First-principles data

crystal & space group & system & method & remark & result \\
\hline
Sn₈AuNi & C222, no. 21 & +2% biaxial strain in the (001) plane & PBEsol & doubtful & strain energy per atom 7.283 meV/atom \\
InAlO3 & P63/mmc & - & PET-OMAD-S (machine-learned potential) & - & volume 11 A^3/atom \\